Simulation summary

## H adatoms on the Si-terminated (011) surface of MnP-type RhSi (axes b < a < c), A = 1.58 nm²
rev-vdW-DF2 results
eΦ at an adsorbate coverage of 24.0 per nm²: 4.45 eV
adsorbate Bader charge, averaged over the adlayer, at 24.0 adsorbates/nm²: -0.21 e

## ruthenium aluminide in #221, isolated 1.05 nm thick (110) slab, 5 layers of atoms, upper face decorated with ordered fluorine adatoms at an areal density of 7.9 nm⁻²
RPBE on rescaled r2SCAN geometries results
remark: this method missed its lab check on elements' work functions
mean work function φ (upper and lower surfaces): 4.82 eV

## an adlayer of CH3 on Al-terminated Al3Ti(110), 1.4 nm² cell
rev-vdW-DF2 results
eΦ at an adsorbate coverage of 0.7 per nm²: 4.41 eV
adsorbate Bader charge, averaged over the adlayer, at 0.7 adsorbates/nm²: -0.71 e
eΦ at an adsorbate coverage of 4.3 per nm²: 4.76 eV
adsorbate Bader charge, averaged over the adlayer, at 4.3 adsorbates/nm²: -0.69 e
eΦ at an adsorbate coverage of 5.7 per nm²: 4.78 eV

## one Al atom on free-standing graphene with a single C vacancy whose 3 rim atoms are replaced by N, where it lands, in a periodic sheet of 71 atoms
r2SCAN+rVV10 results
work function on the side with the atom: 3.65 eV

## Sc adatom on free-standing graphene with a divacancy, adsorption configuration, supercell of 70 atoms excluding the adatom
r2SCAN+rVV10 results
work function on the side with the atom: 3.75 eV

## ethylbenzene/Ru(0001) adlayer system, 1.02 nm² cell, PhEt: ethylbenzene
rev-vdW-DF2 results
eΦ at an adsorbate coverage of 1.0 per nm²: 4.12 eV
adsorbate Bader charge, averaged over the adlayer, at 1.0 adsorbates/nm²: -0.36 e
eΦ at an adsorbate coverage of 2.0 per nm²: 3.59 eV
adsorbate Bader charge, averaged over the adlayer, at 2.0 adsorbates/nm²: -0.50 e
eΦ at an adsorbate coverage of 2.9 per nm²: 3.42 eV
adsorbate Bader charge, averaged over the adlayer, at 2.9 adsorbates/nm²: -0.57 e

## atomic N adlayer on Si-terminated TiSi(210) (b < c < a), A = 0.97 nm²
rev-vdW-DF2 results
remark: the surface itself rearranges
eΦ at an adsorbate coverage of 10.3 per nm²: 5.08 eV
adsorbate Bader charge, averaged over the adlayer, at 10.3 adsorbates/nm²: -1.82 e

## adlayer of NH2 on the Si termination of Mo3Si(110), A = 1.35 nm²
rev-vdW-DF2 results
remark: the surface itself rearranges; at best metastable in rev-vdW-DF2; a forced packing, past saturation
eΦ at an adsorbate coverage of 17.7 per nm²: 2.71 eV
adsorbate Bader charge, averaged over the adlayer, at 17.7 adsorbates/nm²: -0.70 e

## an adlayer of tmeda on Ni-terminated δ-Ni2Si(100) (axes b < a < c), 1.05 nm² cell, tmeda: tetramethylethylenediamine
rev-vdW-DF2 results
eΦ at an adsorbate coverage of 1.0 per nm²: 3.28 eV
adsorbate Bader charge, averaged over the adlayer, at 1.0 adsorbates/nm²: 0.14 e
eΦ at an adsorbate coverage of 1.9 per nm²: 2.77 eV
adsorbate Bader charge, averaged over the adlayer, at 1.9 adsorbates/nm²: 0.04 e
eΦ at an adsorbate coverage of 2.9 per nm²: 2.55 eV
adsorbate Bader charge, averaged over the adlayer, at 2.9 adsorbates/nm²: 0.02 e

## scandium trialuminide in #221, isolated 0.61 nm thick (100) slab, 3-atomic-layer slab, Al termination on both surfaces, ordered H overlayer adsorbed on the upper one at a coverage of 6 atoms/nm²
r²SCAN results
remark: this method missed its lab check on elements' work functions
mean work function φ (upper and lower surfaces): 4.21 eV

## clean Mo(110) surface, inhibitor layer of 2,2,6,6-tetramethyl-3,5-heptanedione (enol) (bound by Hthd → C11H19O2* + ½ H2), 1.54 nm² periodic slab, molecular surface concentration 0.7 nm⁻²
r2SCAN+rVV10 results
work function Φ: 3.76 eV

## adlayer of C6H6 on the Si termination of Mo5Si3(110), A = 1.68 nm²
rev-vdW-DF2 results
eΦ at an adsorbate coverage of 0.6 per nm²: 4.69 eV
adsorbate Bader charge, averaged over the adlayer, at 0.6 adsorbates/nm²: 0.02 e
eΦ at an adsorbate coverage of 1.2 per nm²: 4.60 eV
adsorbate Bader charge, averaged over the adlayer, at 1.2 adsorbates/nm²: -0.01 e
eΦ at an adsorbate coverage of 1.8 per nm²: 4.59 eV
adsorbate Bader charge, averaged over the adlayer, at 1.8 adsorbates/nm²: -0.02 e

## adlayer of NiCp on Ni/Si-terminated NiSi(111), A = 1.16 nm²
rev-vdW-DF2 results
remark: a forced packing, past saturation
eΦ at an adsorbate coverage of 5.2 per nm²: 4.63 eV
adsorbate Bader charge, averaged over the adlayer, at 5.2 adsorbates/nm²: -0.29 e

## adlayer of NO on the Si termination of CoSi2(111), A = 1.12 nm²
rev-vdW-DF2 results
remark: the surface itself rearranges; at best metastable in rev-vdW-DF2
eΦ at an adsorbate coverage of 8.1 per nm²: 5.96 eV
adsorbate Bader charge, averaged over the adlayer, at 8.1 adsorbates/nm²: -2.07 e

## bare W(110), inhibitor layer of pyrrole (bound by pyrrole → C4H4N* + ½ H2), 1.48 nm² cell, 0.7 molecules per nm²
r2SCAN+rVV10 results
work function Φ: 4.29 eV

## platinum in #225, free-standing [111] nanowire (d = 0.58 nm), 12 atoms in one repeat length
GGA-PBEsol results
remark: this method missed its lab check on elements' work functions
work function: 5.39 eV

## pseudomorphic Au on bare TiN(100), 1 monolayer
r2SCAN+rVV10 results
work function Φ: 4.52 eV
shortest interfacial bond length to substrate Ti: 2.69 Å
average Bader charge of the first-layer atoms: -0.23 e
absolute value of the Hirshfeld-projected spin moment per atom, top layer: 0.00 μ_B
d-band center of the topmost atomic layer (EF = 0): -3.40 eV

## adlayer of N(CH3)3 on Al-terminated D023-ZrAl3(110), A = 1.47 nm²
rev-vdW-DF2 results
eΦ at an adsorbate coverage of 0.7 per nm²: 3.39 eV
adsorbate Bader charge, averaged over the adlayer, at 0.7 adsorbates/nm²: -0.11 e
eΦ at an adsorbate coverage of 1.4 per nm²: 2.75 eV
adsorbate Bader charge, averaged over the adlayer, at 1.4 adsorbates/nm²: -0.13 e
eΦ at an adsorbate coverage of 2.0 per nm²: 2.34 eV
adsorbate Bader charge, averaged over the adlayer, at 2.0 adsorbates/nm²: -0.14 e

## adlayer of CHC on the Si termination of NbSi2(10-12), A = 1.53 nm²
rev-vdW-DF2 results
remark: the surface itself rearranges; at best metastable in rev-vdW-DF2
eΦ at an adsorbate coverage of 12.4 per nm²: 3.44 eV
adsorbate Bader charge, averaged over the adlayer, at 12.4 adsorbates/nm²: -1.66 e

## an adlayer of Cp on Si-terminated IrSi(011) (axes b < a < c), 1.57 nm² cell
rev-vdW-DF2 results
eΦ at an adsorbate coverage of 2.5 per nm²: 4.36 eV
adsorbate Bader charge, averaged over the adlayer, at 2.5 adsorbates/nm²: -1.21 e
eΦ at an adsorbate coverage of 3.2 per nm²: 4.48 eV
adsorbate Bader charge, averaged over the adlayer, at 3.2 adsorbates/nm²: -0.95 e
eΦ at an adsorbate coverage of 3.8 per nm²: 4.55 eV
adsorbate Bader charge, averaged over the adlayer, at 3.8 adsorbates/nm²: -0.79 e

## surface-bound SiH3 layer on (010)-oriented ScSi with scandium–silicon termination (unit cell with c < a < b), A = 1.16 nm²
rev-vdW-DF2 results
eΦ at an adsorbate coverage of 3.4 per nm²: 4.89 eV
adsorbate Bader charge, averaged over the adlayer, at 3.4 adsorbates/nm²: -0.59 e
eΦ at an adsorbate coverage of 4.3 per nm²: 5.13 eV
adsorbate Bader charge, averaged over the adlayer, at 4.3 adsorbates/nm²: -0.55 e
eΦ at an adsorbate coverage of 5.2 per nm²: 5.24 eV
adsorbate Bader charge, averaged over the adlayer, at 5.2 adsorbates/nm²: -0.51 e

## pseudomorphic Ni on Ag(111), 1 monolayer
r2SCAN+rVV10 results
work function Φ: 4.88 eV
shortest interfacial bond length to substrate Ag: 2.65 Å
average Bader charge of the first-layer atoms: 0.05 e
absolute value of the Hirshfeld-projected spin moment per atom, top layer: 0.87 μ_B
d-band center of the topmost atomic layer (EF = 0): -1.44 eV

## atomic I adlayer on Al-terminated NiAl(100), A = 1.0 nm²
rev-vdW-DF2 results
eΦ at an adsorbate coverage of 7.0 per nm²: 4.57 eV
adsorbate Bader charge, averaged over the adlayer, at 7.0 adsorbates/nm²: -0.67 e
eΦ at an adsorbate coverage of 8.0 per nm²: 4.76 eV
adsorbate Bader charge, averaged over the adlayer, at 8.0 adsorbates/nm²: -0.66 e
eΦ at an adsorbate coverage of 9.0 per nm²: 4.68 eV
adsorbate Bader charge, averaged over the adlayer, at 9.0 adsorbates/nm²: -0.60 e

## an adlayer of OH on Ni(111), 0.85 nm² cell
rev-vdW-DF2 results
eΦ at an adsorbate coverage of 1.2 per nm²: 4.78 eV
adsorbate Bader charge, averaged over the adlayer, at 1.2 adsorbates/nm²: -0.53 e
eΦ at an adsorbate coverage of 4.7 per nm²: 3.29 eV
adsorbate Bader charge, averaged over the adlayer, at 4.7 adsorbates/nm²: -0.56 e
eΦ at an adsorbate coverage of 7.1 per nm²: 4.35 eV
adsorbate Bader charge, averaged over the adlayer, at 7.1 adsorbates/nm²: -0.52 e